Computed values

| formula | symmetry | case | theory | remark | electron effective mass [electron masses] |
|---|---|---|---|---|---|
| TlSbF4 | C2 | - | r2SCAN meta-GGA | - | 1.01 |
| CsKLi2Sn2S4 | Cm | - | r2SCAN meta-GGA | - | 0.37 |
| Sr3AsClBr2 | P4/mmm | - | HSE06 hybrid DFT | - | 0.41 |
| BaSrBiVO₆ | R3, no. 146 | - | r2SCAN meta-GGA | doubtful | 4.15 |
| LaTlS₂ | R3̄m, no. 166 | - | TPSS | - | 1.01 |
| NaLiCa2AsP | Pmm2 | 1 + 1 superlattice | DFT (PBEsol) | doubtful | 0.55 |
| LiAgAl₂Se₄ | I4̄, no. 82 | - | DFT-LDA | - | 0.18 |
| Zn6S5Te | Cm | - | r2SCAN meta-GGA | - | 0.18 |
| In₂GaAlSb₂P₂ | P1, no. 1 | - | PBEsol+D3(BJ) | - | 0.05 |
| Cd2Zn2Se3Te | Pm | - | r2SCAN meta-GGA | - | 0.11 |
| Ba4PI4Br | C2/m | - | DFT (PBEsol) | doubtful | 0.52 |
| TlZrS₂Cl | P2₁/m, no. 11 | - | DFT (PBEsol) | doubtful | 0.82 |
| BaCd₂O₃ | Immm, no. 71 | - | HLE17 | - | 0.28 |
| ZnSbI | Cmcm, no. 63 | - | r²SCAN+rVV10 | - | 0.19 |
| HfTi₂SiO₈ | Cmm2, no. 35 | - | r²SCAN+D3(BJ)-ATM | - | 1.43 |
| MgNa₂SnTe₄ | I4̄, no. 82 | - | v2-sregTM | - | 0.67 |
| YFI₂ | P6₃/mmc, no. 194 | - | rVV10 | - | 0.78 |
| RbNaCdO₂ | C2/m, no. 12 | - | DFT-LDA | - | 0.27 |
| La2PbTiO6 | R-3 | - | DFT (PBEsol) | doubtful | 2.54 |
| LuScCu2O2Se2 | P4mm | - | TASK | - | 1.64 |
| La₃Se₂SF₃ | R32, no. 155 | - | r2SCAN meta-GGA | - | 0.41 |
| LiCa₂SbO | P4/mmm, no. 123 | - | r²SCAN+D3(BJ) | - | 0.15 |
| YAlO₃ | R32, no. 155 | - | DFT (PBEsol) | - | 0.48 |
| ScGaAl2N4 | P-42m | - | SCAN | - | 0.31 |